When a Ga-on-Pb substitution in PbZnSe2 (P63mc) (1 in 8) is calculated with r²SCAN+rVV10, the lattice parameter a is 4.021 Å, the lattice parameter c is 15.23 Å, the avg. dopant–NN distance (3 neighbors) is 2.483 Å and the relative variation of the volume per atom is -1.095 %.

We ran HSE06 on an Au-on-Mg substitution in orthorhombic magnesium germanium nitride (1 in 8) and found that its lattice parameter a is 5.494 Å, its lattice constant b is 6.682 Å, its lattice parameter c is 5.172 Å, its avg. dopant–NN distance (4 neighbors) is 2.249 Å and its relative variation of the volume per atom is 1.443 %.